Relaxed structures from a DFT study of the reaction Si-H + HBr → Si-Br + H2 of one molecule with one Si-H bond in hydrogenated amorphous silicon carbonitride (SiCN:H) with 21% H (modelled as Si46N32C26H28)

They can include metastable forms, forms that only their symmetry keeps from distorting, and reference structures, such as a clean host or a free molecule. Many lattices were held, and may come from another functional. Learned potentials proposed many of the starting structures, and made any amorphous part.

A cell of the film after the reaction, with the volatile product taken out (1 Br, 26 C, 27 H, 32 N and 46 Si atoms), relaxed in r2SCAN+rVV10:
132
Lattice="11.1336 0.1343 0.0898 0.134 11.1444 -0.0813 0.0886 -0.0813 11.3627" pbc="T T T"
H 3.145 3.197 0.045
C 9.538 6.272 0.065
H 4.307 6.642 0.214
H 1.11 1.636 0.341
H 10.264 5.48 0.289
Si 7.776 5.901 0.333
C 11.006 10.123 0.413
H 8.727 1.417 0.514
C 4.769 10.685 0.451
Si 1.588 10.389 0.611
N 6.971 7.388 0.791
C 8.185 10.184 0.794
C 9.715 7.56 0.916
Si 3.478 1.127 0.983
Si 6.263 3.512 0.954
Si 6.633 11.181 1.034
C 1.615 1.012 1.089
Si 4.106 8.896 1.227
N 7.629 4.518 1.396
N 6.435 1.845 1.485
Si 8.011 8.498 1.532
Si 9.85 10.563 1.724
H 5.026 5.388 1.812
H 1.106 6.284 1.888
C 2.48 9.461 1.981
H 3.995 4.011 2.122
C 5.042 4.338 2.155
N 10.21 0.908 2.538
Si 10.147 7.256 2.587
N 0.546 6.384 2.734
N 4.846 8.278 2.713
N 6.404 10.896 2.67
Si 0.879 1.287 2.823
C 3.812 1.321 2.782
Si 5.6 1.278 2.945
Si 8.44 4.627 2.983
N 10.476 9.124 3.034
N 9.899 3.758 3.104
N 1.725 3.069 3.204
N 8.843 6.291 3.245
Si 1.147 9.3 3.35
Si 3.273 10.749 3.287
Si 5.925 9.488 3.41
C 7.607 8.673 3.497
Si 9.632 2.073 3.599
H 8.199 9.482 3.935
C 1.51 11.006 3.873
Si 0.341 3.783 4.015
Si 5.58 4.59 3.996
N 3.064 6.197 4.042
H 10.07 9.35 3.954
Si 3.142 2.548 4.085
Si 4.382 7.324 4.144
Si 1.403 6.578 4.201
Si 7.673 7.021 4.349
C 7.294 3.974 4.48
C 5.905 6.372 4.459
C 4.588 10.254 4.494
N 5.793 1.586 4.587
N 11.063 2.301 4.584
N 1.295 8.236 4.716
N 8.687 1.465 4.958
C 4.265 3.835 5.166
Si 7.179 2.237 5.265
Si 2.945 5.088 5.424
C 0.961 5.159 5.371
Si 4.56 0.722 5.469
N 2.941 1.465 5.466
H 5.873 6.219 5.554
Si 1.544 0.394 5.677
N 8.399 6.382 5.842
Si 10.062 2.026 5.957
H 10.133 4.397 5.988
C 3.94 7.993 5.991
Si 7.879 4.749 6.145
Si 4.926 9.507 6.119
Si 2.149 8.562 6.24
C 9.457 3.717 6.522
N 0.121 0.876 6.569
Br 7.104 8.989 6.587
N 2.295 10.248 6.616
H 8.28 6.945 6.679
H 4.251 7.194 6.67
H 3.174 5.659 6.773
N 6.518 2.206 6.908
H 10.12 9.462 6.881
Si 5.339 3.52 6.965
C 5.005 11.133 7.019
Si 0.559 5.881 7.33
N 6.535 4.743 7.385
C 1.059 7.743 7.564
H 8.723 0.055 7.801
Si 3.355 10.941 7.868
Si 6.335 0.801 7.962
H 1.587 5.069 8.044
H 2.519 2.142 8.057
Si 0.41 0.958 8.248
Si 10.796 9.167 8.178
Si 9.813 3.913 8.286
N 4.415 3.252 8.411
N 10.261 5.603 8.434
H 3.625 3.887 8.526
H 1.699 7.636 8.463
C 8.027 0.358 8.602
C 2.197 1.231 8.565
N 10.487 2.382 8.786
N 3.939 9.832 9.048
N 11.233 10.725 8.956
N 8.382 3.595 9.184
Si 6.957 4.546 9.19
Si 8.865 1.941 9.431
C 9.645 8.426 9.477
N 5.568 0.935 9.562
H 2.365 1.384 9.635
Si 9.271 6.599 9.567
H 3.236 9.379 9.626
Si 4.949 2.499 9.927
C 7.36 6.183 9.858
Si 8.388 9.932 9.931
N 6.659 9.299 9.965
Si 5.271 10.431 10.028
H 3.755 7.656 10.356
Si 10.303 10.992 10.434
N 6.081 3.651 10.537
Si 6.339 7.668 10.585
H 0.892 7.541 10.67
H 2.366 9.958 10.731
C 9.525 1.526 11.075
C 4.505 7.569 11.149
Si 10.745 8.399 11.067
N 3.807 2.304 11.182
H 10.203 2.327 11.382

A cell of the film after the reaction, with the volatile product taken out (1 Br, 26 C, 27 H, 32 N and 46 Si atoms), relaxed in r2SCAN+rVV10:
132
Lattice="11.1336 0.1343 0.0898 0.134 11.1444 -0.0813 0.0886 -0.0813 11.3627" pbc="T T T"
H 3.163 3.172 0.029
C 9.549 6.28 0.071
H 4.358 6.653 0.193
H 1.15 1.605 0.264
H 10.269 5.484 0.294
Si 7.786 5.927 0.352
C 10.983 10.128 0.434
C 4.81 10.68 0.445
H 8.605 1.463 0.507
Si 1.584 10.353 0.57
N 7.007 7.438 0.791
C 9.729 7.563 0.928
C 1.65 0.978 1.012
Si 3.509 1.102 0.961
Si 6.269 3.523 0.965
C 8.253 10.251 0.986
Si 6.685 11.19 1.079
Si 4.125 8.897 1.227
N 7.63 4.539 1.41
N 6.437 1.857 1.51
Si 8.047 8.536 1.571
H 5.014 5.394 1.817
Si 9.866 10.592 1.783
H 1.109 6.269 1.899
C 2.484 9.458 1.963
H 3.995 4.006 2.119
C 5.039 4.343 2.157
N 10.276 0.965 2.534
Si 10.158 7.261 2.6
Si 0.927 1.276 2.725
N 0.552 6.382 2.745
N 4.845 8.274 2.722
N 6.337 10.896 2.687
C 3.79 1.324 2.772
Si 5.575 1.288 2.95
Si 8.45 4.628 3.001
N 9.909 3.76 3.136
N 10.494 9.114 3.069
N 1.683 3.036 3.175
N 8.85 6.294 3.259
Si 1.155 9.298 3.349
Si 3.268 10.748 3.282
Si 5.918 9.482 3.43
C 7.601 8.671 3.529
Si 9.691 2.081 3.648
C 1.502 11.018 3.851
Si 0.336 3.778 4.045
Si 5.576 4.588 3.998
N 3.067 6.195 4.047
H 10.099 9.325 3.998
H 8.2 9.476 3.964
Si 3.113 2.543 4.073
Si 4.382 7.321 4.15
Si 1.408 6.58 4.208
Si 7.672 7.016 4.361
C 7.29 3.977 4.487
C 5.902 6.366 4.466
C 4.561 10.255 4.502
N 5.774 1.595 4.589
N 11.065 2.344 4.7
N 1.311 8.24 4.719
N 8.689 1.461 4.958
Si 7.177 2.237 5.249
C 4.252 3.831 5.16
Si 2.947 5.092 5.432
C 0.967 5.164 5.38
Si 4.531 0.731 5.461
N 2.91 1.473 5.46
H 5.868 6.215 5.561
Si 1.499 0.41 5.668
N 8.392 6.377 5.856
Si 10.032 2.026 6.014
H 10.102 4.376 6
C 3.941 7.996 6
Si 4.906 9.519 6.123
Si 7.861 4.749 6.164
Si 2.155 8.566 6.241
N 0.074 0.826 6.604
C 9.422 3.719 6.557
Br 7.073 8.966 6.6
N 2.278 10.256 6.614
H 8.292 6.945 6.692
H 4.256 7.205 6.686
H 3.188 5.661 6.779
N 6.521 2.22 6.894
H 10.166 9.454 6.871
Si 5.329 3.52 6.964
C 4.852 0.01 7.092
Si 0.574 5.872 7.339
N 6.512 4.751 7.4
H 8.704 0.133 7.587
C 1.084 7.736 7.572
Si 6.325 0.812 7.921
Si 3.342 10.949 7.865
H 2.452 2.126 8.043
H 1.599 5.058 8.053
Si 10.824 9.158 8.177
Si 0.374 0.922 8.284
Si 9.807 3.913 8.307
C 8.047 0.34 8.448
N 4.412 3.224 8.408
H 3.598 3.827 8.522
N 10.278 5.593 8.453
H 1.732 7.627 8.463
C 2.166 1.217 8.577
N 10.475 2.374 8.808
N 3.965 9.858 9.047
N 11.151 10.714 9.013
N 8.366 3.59 9.186
Si 6.95 4.557 9.2
Si 8.842 1.929 9.399
C 9.637 8.408 9.424
N 5.633 0.944 9.554
H 2.359 1.396 9.637
Si 9.278 6.59 9.568
H 3.278 9.397 9.637
Si 8.362 9.915 9.637
Si 4.975 2.498 9.922
C 7.37 6.191 9.868
N 6.699 9.324 9.943
Si 5.303 10.455 10.023
H 3.792 7.668 10.344
N 6.078 3.666 10.545
Si 10.157 10.947 10.5
H 0.858 7.567 10.632
Si 6.376 7.69 10.588
H 2.335 9.862 10.694
C 9.416 1.503 11.07
C 4.542 7.586 11.139
Si 10.716 8.414 11.067
N 3.835 2.284 11.17
H 10.13 2.281 11.353

A cell of the film with the gas or its products, at a minimum along the reaction's path (1 Br, 26 C, 29 H, 32 N and 46 Si atoms), relaxed in r2SCAN+rVV10:
134
Lattice="11.1336 0.1343 0.0898 0.134 11.1444 -0.0813 0.0886 -0.0813 11.3627" pbc="T T T"
C 9.484 6.237 0.15
H 3.28 3.139 0.167
H 4.306 6.602 0.219
H 1.137 1.561 0.297
H 10.18 5.429 0.391
Si 7.723 5.889 0.423
H 8.545 1.425 0.526
C 10.929 10.085 0.492
C 4.781 10.616 0.484
Si 1.537 10.295 0.619
N 6.954 7.409 0.85
C 1.618 0.919 1.046
Si 3.482 1.027 1.013
Si 6.228 3.474 1.032
C 9.662 7.514 1.016
C 8.211 10.204 1.045
Si 6.643 11.146 1.129
Si 4.081 8.837 1.267
N 7.575 4.513 1.494
N 6.408 1.81 1.574
Si 7.987 8.502 1.648
Si 9.817 10.558 1.847
H 4.94 5.328 1.871
H 0.977 6.009 1.984
C 2.44 9.407 2.009
H 3.942 3.931 2.179
C 4.982 4.279 2.213
N 10.234 0.935 2.59
Si 10.102 7.231 2.691
N 6.292 10.842 2.731
Si 0.897 1.225 2.756
C 3.75 1.264 2.824
N 0.498 6.373 2.809
N 4.796 8.214 2.758
Si 5.536 1.233 3.009
Si 8.401 4.597 3.091
N 10.439 9.079 3.135
N 1.638 2.969 3.239
N 9.864 3.728 3.202
Si 3.221 10.69 3.334
N 8.808 6.261 3.397
Si 1.11 9.246 3.399
Si 5.848 9.437 3.476
C 7.524 8.646 3.636
Si 9.657 2.046 3.72
C 1.454 10.973 3.894
Si 3.077 2.476 4.138
Si 0.296 3.731 4.112
Si 5.516 4.536 4.051
N 3.01 6.13 4.092
H 10.055 9.302 4.066
H 8.127 9.45 4.072
Si 4.313 7.268 4.187
Si 1.359 6.532 4.262
Si 7.584 6.988 4.434
C 5.828 6.316 4.5
C 4.506 10.182 4.538
N 5.738 1.534 4.649
C 7.234 3.954 4.57
N 11.015 2.317 4.783
N 1.261 8.19 4.771
N 8.645 1.433 5.028
C 4.2 3.773 5.217
Si 7.129 2.205 5.315
C 0.919 5.116 5.436
Si 4.504 0.632 5.513
N 2.888 1.396 5.523
Si 2.894 5.037 5.485
H 5.777 6.161 5.593
Si 1.454 0.353 5.717
H 10.036 4.38 6.04
N 8.188 6.467 6.015
C 3.885 7.934 6.042
Si 9.982 2.008 6.092
H 6.402 8.893 6.121
Si 4.981 9.38 6.123
Si 7.777 4.762 6.252
Si 2.118 8.513 6.288
C 9.359 3.731 6.61
N 11.159 0.905 6.74
H 4.186 7.12 6.707
N 2.226 10.198 6.661
H 3.14 5.598 6.834
H 7.836 7.014 6.804
H 10.122 9.383 6.935
N 6.469 2.17 6.958
Si 5.27 3.462 7.031
C 5.009 11.015 7.042
Si 0.535 5.817 7.396
N 6.439 4.705 7.479
H 8.676 0.06 7.577
C 1.049 7.679 7.632
Si 3.327 10.862 7.884
Si 6.293 0.738 7.953
H 2.427 2.059 8.073
H 1.556 4.987 8.084
Si 10.794 9.096 8.236
Si 0.347 0.86 8.325
C 8.018 0.251 8.441
Si 9.767 3.875 8.361
N 4.368 3.158 8.479
N 10.25 5.545 8.538
H 1.719 7.57 8.508
C 2.151 1.145 8.604
H 3.576 3.785 8.633
N 10.429 2.317 8.823
N 3.917 9.798 9.103
N 11.108 10.659 9.069
N 8.32 3.529 9.225
Si 6.902 4.498 9.267
Si 8.8 1.865 9.411
C 9.596 8.348 9.483
N 5.615 0.877 9.586
Si 9.235 6.531 9.637
H 2.353 1.331 9.664
H 3.21 9.402 9.718
Si 8.32 9.854 9.651
C 7.326 6.135 9.932
N 6.659 9.256 9.939
Si 4.957 2.427 9.977
Si 5.264 10.394 10.056
H 3.761 7.626 10.371
Si 10.102 10.896 10.546
N 6.048 3.606 10.609
Si 6.332 7.639 10.634
H 0.778 7.535 10.697
H 2.262 9.77 10.741
H 1.309 6.271 10.842
C 9.362 1.45 11.091
Br 1.84 4.914 11.119
Si 10.606 8.385 11.148
N 3.84 2.204 11.237
C 4.5 7.538 11.174
H 10.075 2.232 11.363

A cell of the film with the gas or its products, at a minimum along the reaction's path (1 Br, 26 C, 29 H, 32 N and 46 Si atoms), relaxed in r2SCAN+rVV10:
134
Lattice="11.1336 0.1343 0.0898 0.134 11.1444 -0.0813 0.0886 -0.0813 11.3627" pbc="T T T"
C 9.489 6.257 0.189
H 4.319 6.608 0.233
H 1.148 1.569 0.297
Si 7.728 5.907 0.446
H 8.554 1.44 0.533
H 10.175 5.45 0.458
C 10.939 10.103 0.508
C 4.798 10.624 0.492
Si 1.547 10.307 0.623
N 6.961 7.43 0.86
C 1.634 0.932 1.047
Si 3.497 1.037 1.017
Si 6.233 3.49 1.04
C 9.668 7.545 1.034
C 8.224 10.229 1.056
Si 6.653 11.161 1.136
Si 4.093 8.849 1.273
N 7.58 4.528 1.512
N 6.407 1.825 1.576
Si 8.003 8.524 1.651
H 4.945 5.342 1.881
H 1.007 6.165 1.938
Si 9.83 10.581 1.858
C 2.452 9.421 2.015
H 3.951 3.934 2.174
C 4.987 4.292 2.219
N 10.25 0.958 2.606
Si 0.914 1.24 2.749
Si 10.111 7.251 2.705
N 6.305 10.86 2.74
C 3.76 1.276 2.831
N 0.503 6.367 2.802
N 4.811 8.231 2.764
Si 5.546 1.249 3.017
Si 8.412 4.612 3.107
N 1.644 2.978 3.241
N 9.874 3.742 3.214
N 10.45 9.099 3.152
Si 3.234 10.704 3.34
N 8.826 6.274 3.42
Si 1.121 9.268 3.405
Si 5.862 9.454 3.483
C 7.537 8.662 3.645
Si 9.678 2.065 3.744
C 1.466 10.993 3.898
Si 3.084 2.487 4.141
Si 0.308 3.752 4.11
Si 5.526 4.55 4.057
N 3.026 6.148 4.08
H 10.072 9.323 4.084
H 8.141 9.466 4.081
Si 1.375 6.551 4.249
Si 4.329 7.285 4.19
Si 7.596 7.007 4.447
C 5.841 6.329 4.507
C 4.518 10.198 4.545
C 7.245 3.971 4.585
N 5.75 1.551 4.657
N 11.028 2.352 4.814
N 1.28 8.205 4.771
N 8.662 1.458 5.051
C 4.208 3.786 5.22
Si 7.14 2.221 5.327
C 0.931 5.14 5.425
Si 4.514 0.648 5.519
N 2.899 1.412 5.53
Si 2.91 5.057 5.474
H 5.785 6.173 5.599
Si 1.463 0.369 5.723
N 8.191 6.49 6.039
C 3.901 7.948 6.045
Si 9.996 2.034 6.117
H 10.047 4.412 6.051
H 6.416 8.911 6.129
Si 4.994 9.396 6.128
Si 7.781 4.782 6.269
Si 2.134 8.525 6.29
C 9.373 3.771 6.632
N 11.166 0.908 6.747
H 4.204 7.137 6.713
N 2.237 10.209 6.664
H 3.158 5.628 6.817
H 7.809 7.034 6.818
H 10.135 9.381 6.943
N 6.48 2.184 6.969
Si 5.279 3.474 7.042
C 5.019 11.03 7.048
Si 0.58 5.822 7.372
N 6.446 4.718 7.496
H 8.69 0.065 7.574
C 1.067 7.681 7.631
Si 3.338 10.871 7.89
Si 6.307 0.747 7.958
H 1.614 4.982 8.024
H 2.427 2.066 8.089
Si 10.804 9.091 8.245
Si 0.356 0.849 8.332
C 8.031 0.253 8.437
Si 9.786 3.87 8.383
N 4.375 3.163 8.486
H 1.725 7.566 8.516
C 2.155 1.147 8.614
H 3.583 3.79 8.646
N 10.363 5.512 8.646
N 10.436 2.311 8.825
N 3.93 9.809 9.109
N 11.114 10.654 9.079
N 8.334 3.532 9.235
Si 6.916 4.503 9.282
Si 8.804 1.861 9.415
C 9.611 8.35 9.495
N 5.641 0.885 9.595
Si 8.331 9.852 9.648
H 2.359 1.32 9.674
Si 9.255 6.542 9.677
H 3.225 9.408 9.723
H 0.586 5.03 9.94
C 7.345 6.138 9.949
N 6.669 9.26 9.942
Si 4.967 2.431 9.982
Si 5.278 10.404 10.062
H 3.76 7.623 10.386
N 6.058 3.612 10.617
Si 6.34 7.649 10.643
Si 10.101 10.89 10.561
H 0.808 7.563 10.725
H 2.274 9.785 10.745
Br 1.684 4.802 10.903
C 9.368 1.452 11.095
N 3.833 2.192 11.218
C 4.508 7.542 11.181
Si 10.664 8.383 11.164
H 3.144 2.933 11.328
H 10.087 2.233 11.359

A cell of the film with the gas or its products, at a minimum along the reaction's path (1 Br, 26 C, 29 H, 32 N and 46 Si atoms), relaxed in r2SCAN+rVV10:
134
Lattice="11.1336 0.1343 0.0898 0.134 11.1444 -0.0813 0.0886 -0.0813 11.3627" pbc="T T T"
H 3.078 3.091 0.085
C 9.433 6.156 0.196
H 4.266 6.578 0.247
Si 7.678 5.818 0.442
C 11.015 9.993 0.444
H 1.058 1.609 0.484
H 10.132 5.355 0.451
C 4.759 10.604 0.525
H 8.699 1.301 0.555
Si 1.571 10.369 0.705
N 6.903 7.317 0.888
C 8.16 10.079 0.868
Si 6.197 3.42 1.05
C 9.616 7.45 1.045
Si 3.43 1.051 1.079
Si 6.611 11.097 1.118
C 1.548 0.978 1.235
Si 4.075 8.816 1.283
N 7.535 4.452 1.516
N 6.409 1.758 1.576
Si 7.948 8.413 1.64
Si 9.831 10.449 1.775
H 4.929 5.275 1.896
H 0.992 6.208 1.948
C 2.454 9.398 2.043
H 3.915 3.889 2.212
C 4.957 4.226 2.242
N 10.148 0.789 2.602
Si 10.077 7.154 2.712
N 6.381 10.8 2.747
N 0.455 6.243 2.822
N 4.794 8.18 2.771
C 3.782 1.235 2.874
Si 0.824 1.222 2.967
Si 5.568 1.18 3.031
Si 8.364 4.547 3.095
N 10.435 9.043 3.09
N 9.823 3.672 3.156
N 1.713 2.997 3.334
N 8.788 6.2 3.422
Si 1.115 9.218 3.404
Si 3.236 10.663 3.363
Si 5.86 9.399 3.481
Si 9.551 1.976 3.628
C 7.536 8.599 3.629
H 10.039 9.303 4.005
C 1.476 10.914 3.958
Si 0.291 3.71 4.064
Si 5.505 4.495 4.078
N 2.992 6.083 4.105
H 8.135 9.404 4.069
Si 3.119 2.45 4.199
Si 4.299 7.227 4.196
Si 1.335 6.473 4.263
C 5.819 6.279 4.517
Si 7.574 6.945 4.451
N 11 2.205 4.586
C 7.225 3.908 4.587
C 4.538 10.141 4.553
N 5.76 1.485 4.673
N 1.247 8.14 4.748
N 8.634 1.392 5.024
C 4.211 3.742 5.27
Si 7.129 2.163 5.358
C 0.878 5.06 5.436
Si 4.55 0.577 5.549
Si 2.871 4.987 5.498
N 2.939 1.34 5.571
H 5.768 6.124 5.61
Si 1.534 0.279 5.762
Si 10.024 1.959 5.99
H 10.067 4.355 6.044
N 8.192 6.422 6.025
C 3.865 7.883 6.046
H 6.397 8.795 6.121
Si 4.988 9.314 6.14
Si 7.792 4.711 6.251
Si 2.09 8.448 6.279
N 0.104 0.826 6.6
C 9.398 3.66 6.569
H 4.163 7.057 6.699
N 2.244 10.123 6.7
H 3.082 5.562 6.847
H 7.842 6.956 6.824
N 6.459 2.114 6.995
H 9.935 9.306 6.955
Si 5.275 3.423 7.053
C 5.044 10.941 7.073
Si 0.466 5.765 7.359
N 6.463 4.653 7.49
C 0.944 7.611 7.539
H 8.825 11.081 7.749
Si 3.358 10.79 7.918
Si 6.308 0.689 8.026
H 1.494 4.965 8.083
H 2.502 2.003 8.153
Si 10.702 9.03 8.206
Si 0.367 0.861 8.282
Si 9.749 3.812 8.342
H 1.581 7.454 8.421
N 4.355 3.151 8.498
N 10.184 5.493 8.511
C 7.998 0.236 8.634
C 2.169 1.078 8.628
H 3.57 3.79 8.624
N 10.439 2.284 8.821
N 11.109 10.635 8.945
N 3.953 9.728 9.133
N 8.322 3.473 9.244
Si 6.902 4.44 9.285
Si 8.826 1.819 9.466
H 1.47 9.288 9.514
N 5.547 0.846 9.621
C 9.643 8.277 9.582
H 2.327 1.211 9.703
Si 9.223 6.46 9.674
H 1.702 8.621 9.75
H 3.264 9.272 9.713
Si 4.905 2.398 10.004
C 7.306 6.08 9.953
N 6.65 9.198 10.006
Si 8.359 9.813 10.02
Si 5.265 10.348 10.101
H 3.778 7.607 10.385
Si 10.272 10.874 10.471
N 6.028 3.553 10.63
Si 6.309 7.582 10.662
H 2.485 10.167 10.874
Br 1.341 6.625 10.961
C 9.496 1.401 11.113
N 3.752 2.198 11.249
C 4.496 7.507 11.195
Si 10.663 8.254 11.196
H 10.172 2.207 11.409

A cell of the film after the reaction, with the volatile product taken out (1 Br, 26 C, 27 H, 32 N and 46 Si atoms), relaxed in r2SCAN+rVV10:
132
Lattice="11.1336 0.1343 0.0898 0.134 11.1444 -0.0813 0.0886 -0.0813 11.3627" pbc="T T T"
H 3.117 3.062 0.08
C 9.467 6.17 0.209
H 4.305 6.566 0.204
H 1.111 1.525 0.338
H 8.567 1.348 0.549
H 10.182 5.38 0.457
Si 7.709 5.832 0.462
C 10.944 10.019 0.507
C 4.777 10.58 0.503
Si 1.548 10.269 0.637
N 6.944 7.35 0.889
Si 3.465 1.001 1.034
C 1.599 0.892 1.09
Si 6.213 3.424 1.056
C 9.626 7.459 1.071
C 8.205 10.141 1.056
Si 6.639 11.095 1.147
Si 4.085 8.796 1.279
N 7.555 4.458 1.53
N 6.399 1.759 1.589
Si 7.975 8.445 1.682
H 4.933 5.279 1.895
Si 9.818 10.495 1.862
H 1.004 6.24 1.961
C 2.447 9.374 2.022
H 3.927 3.883 2.198
C 4.966 4.229 2.236
N 10.221 0.873 2.609
Si 10.083 7.169 2.739
Si 0.881 1.188 2.8
C 3.748 1.225 2.845
N 0.467 6.268 2.833
N 4.792 8.169 2.776
N 6.296 10.795 2.752
Si 5.533 1.185 3.028
Si 8.384 4.543 3.122
N 9.847 3.674 3.213
N 10.434 9.04 3.15
N 1.64 2.933 3.264
Si 3.221 10.65 3.348
N 8.797 6.202 3.446
Si 1.111 9.21 3.406
Si 5.843 9.391 3.497
Si 9.638 1.993 3.726
C 7.518 8.596 3.665
C 1.455 10.928 3.915
Si 0.286 3.692 4.115
Si 5.505 4.487 4.075
N 2.998 6.083 4.106
H 10.061 9.275 4.082
H 8.123 9.399 4.101
Si 3.074 2.434 4.161
Si 4.303 7.222 4.202
Si 1.344 6.48 4.277
C 5.816 6.266 4.523
Si 7.57 6.94 4.47
C 7.224 3.904 4.598
C 4.502 10.139 4.556
N 5.733 1.487 4.67
N 11.008 2.264 4.775
N 1.262 8.146 4.766
N 8.637 1.383 5.044
C 4.192 3.728 5.243
Si 7.123 2.155 5.339
Si 4.502 0.586 5.534
N 2.887 1.351 5.545
Si 2.884 4.992 5.502
C 0.906 5.069 5.457
H 5.758 6.11 5.616
Si 1.459 0.303 5.737
Si 9.982 1.958 6.093
H 10.037 4.331 6.065
N 8.173 6.42 6.051
C 3.876 7.889 6.052
H 6.394 8.839 6.138
Si 4.975 9.332 6.139
Si 7.773 4.71 6.278
Si 2.108 8.467 6.285
C 9.358 3.675 6.624
N 11.159 0.863 6.749
H 4.172 7.073 6.718
N 2.224 10.148 6.676
H 3.128 5.557 6.849
H 7.808 6.956 6.842
N 6.465 2.118 6.982
H 10.064 9.326 6.98
Si 5.268 3.414 7.053
C 5.008 10.964 7.062
Si 0.528 5.774 7.42
N 6.439 4.652 7.509
H 8.81 11.147 7.54
C 1.029 7.637 7.604
Si 3.327 10.804 7.903
Si 6.291 0.688 7.981
H 2.436 2.001 8.095
H 1.558 4.963 8.125
Si 0.347 0.81 8.334
Si 10.788 9.037 8.253
Si 9.76 3.817 8.377
C 8.016 0.2 8.482
N 4.358 3.113 8.495
H 1.704 7.538 8.473
C 2.149 1.088 8.62
H 3.548 3.72 8.624
N 10.241 5.485 8.558
N 10.431 2.264 8.844
N 3.923 9.737 9.117
N 11.119 10.604 9.074
N 8.319 3.471 9.251
Si 6.904 4.446 9.295
Si 8.804 1.809 9.439
C 9.628 8.278 9.538
N 5.601 0.832 9.61
H 2.346 1.262 9.682
Si 9.248 6.46 9.683
H 3.221 9.307 9.714
Si 8.333 9.804 9.71
Si 4.938 2.384 9.996
C 7.335 6.08 9.965
N 6.669 9.209 9.97
Si 5.262 10.344 10.078
H 3.835 7.627 10.358
N 6.038 3.555 10.632
Si 10.135 10.842 10.554
Si 6.351 7.591 10.666
H 2.299 9.847 10.747
Br 1.365 6.894 10.89
C 9.381 1.389 11.114
N 3.792 2.172 11.236
C 4.534 7.506 11.181
Si 10.593 8.31 11.212
H 10.084 2.178 11.393

A cell of the film with the gas or its products, at a minimum along the reaction's path (1 Br, 26 C, 29 H, 32 N and 46 Si atoms), relaxed in r2SCAN+rVV10:
134
Lattice="11.2932 -0.0652 0.0186 -0.0687 11.1147 0.2766 0.0202 0.2723 11.0325" pbc="T T T"
N 8.849 1.583 0.213
C 5.527 1.414 0.424
Si 1.49 2.762 0.501
N 8.299 5.842 0.46
N 2.727 10.957 0.488
Si 6.997 9.142 0.676
Si 9.924 2.871 0.826
C 5.327 9.792 0.844
C 4.59 4.494 0.867
Si 2.967 5.47 0.937
N 11.097 10.875 0.888
H 10.852 7.332 1.013
N 11.228 6.412 1.232
Si 4.382 8.219 1.206
H 9.255 8.986 1.329
C 6.042 7.307 1.44
C 8.575 9.856 1.353
N 0.131 2.333 1.519
Si 4.603 2.726 1.493
C 2.847 2.226 1.579
Si 5.784 0.106 1.792
Si 2.829 0.419 1.888
Si 5.678 5.391 1.964
Si 0.039 0.675 2.15
H 10.638 4.287 2.149
Si 8.417 5.375 2.142
C 9.629 3.942 2.313
N 7.037 4.401 2.353
H 2.519 2.699 2.517
N 7.091 0.382 2.727
N 3.558 8.324 2.744
C 2.283 5.771 2.844
Si 0.423 6.27 2.839
N 8.089 6.856 3.111
Si 8.475 10.738 3.056
N 1.385 11.148 3.127
C 4.238 11.106 3.108
C 5.106 2.763 3.321
Si 6.362 7.342 3.318
C 9.971 0.761 3.372
H 11.221 4.963 3.418
C 5.065 5.993 3.54
Si 9.825 2.644 3.688
Si 6.88 3.261 3.661
Si 3.504 6.885 3.7
H 1.766 3.237 3.933
Si 4.16 9.473 3.867
C 10.784 7.35 4.08
N 5.823 8.816 4.148
Si 4.628 1.178 4.207
H 11.232 8.352 4.158
N 8.249 2.579 4.336
Si 2.205 4.582 4.327
Si 4.852 4.343 4.371
Si 8.916 7.642 4.401
C 8.61 9.58 4.633
Si 1.789 11.022 4.827
N 6.356 4.168 5.009
C 2.992 1.253 5.091
N 2.882 9.666 5.085
Si 6.792 9.819 5.223
C 5.901 0.321 5.348
H 2.593 2.225 5.353
N 10.545 3.057 5.387
N 1.102 5.237 5.386
Si 9.738 10.999 5.368
N 3.576 4.469 5.47
N 3.467 7.16 5.486
H 6.69 1.037 5.603
Si 0.08 6.616 5.615
N 7.943 6.815 5.676
H 0.327 0.993 5.938
Si 8.892 2.672 5.936
C 0.249 11.035 5.936
H 3.238 0.782 6.032
Si 7.072 5.267 5.996
Si 2.626 8.456 6.295
N 8.955 0.907 6.407
Si 0.273 4.158 6.431
H 7.686 7.497 6.399
N 8.207 4.12 6.588
Si 3.912 5.86 6.581
C 0.893 7.925 6.602
H 6.78 9.203 6.587
H 5.34 11.198 6.587
H 0.128 8.681 6.801
H 0.451 10.524 6.884
N 5.705 5.772 7.043
C 10.693 5.589 7.117
H 4.138 0.741 7.621
Si 9.255 4.732 7.741
Si 0.824 6.608 7.895
N 1.155 3.697 8.008
H 6.884 7.852 8.043
Si 8.901 1.098 8.14
C 2.695 6.064 8.101
C 3.196 8.863 8.101
Br 2.973 1.384 8.159
H 4.295 8.917 8.205
C 9.68 2.82 8.331
Si 6.64 6.439 8.346
H 2.83 9.874 8.325
H 4.584 3.529 8.371
H 6.539 0.836 8.627
N 8.231 5.708 8.716
N 7.372 1.258 9.03
Si 2.523 4.498 9.014
H 9.009 2.965 9.182
Si 11.274 3.084 9.193
N 4.211 3.927 9.235
H 10.464 10.621 9.204
Si 2.6 7.551 9.372
H 4.696 11.063 9.535
N 9.61 11.088 9.508
C 0.695 7.223 9.596
H 1.015 10.609 9.631
H 0.026 8.086 9.713
H 8.203 8.825 9.677
N 5.942 6.241 9.885
N 1.046 2.093 10.111
Si 8.466 4.941 10.247
Si 5.449 4.601 10.265
N 7.444 8.571 10.297
N 7.058 3.826 10.35
C 10.317 4.359 10.434
Si 1.231 0.396 10.516
Si 7.193 2.117 10.563
H 4.38 7.003 10.568
Si 4.511 0.256 10.667
Si 0.264 5.827 10.792
C 1.809 4.763 10.854
Si 9.578 0.233 10.979
Si 7.006 7.083 10.976
C 3.454 7.389 11.044
